DFT results

glassy InGaZnO$_{4}$, O atom (bonded to 2 In, 1 Ga and 1 Zn; 2.76 Å from the defect) at an O vacancy holding one H (charge +1; as H on metal; the missing O was bonded to 2 Ga and 1 Zn; nearest metals Ga at 1.8 Å, Zn at 2.0 Å, Ga at 2.8 Å, In at 2.9 Å and In at 3.4 Å) / HSE06 on r²SCAN geometries (remark: such values missed their lab check; a learned potential made the glass; includes a lasting rearrangement of the glass; the sign means little, as η is near 1) / ¹⁷O quadrupole coupling constant (C_Q) -3.17 MHz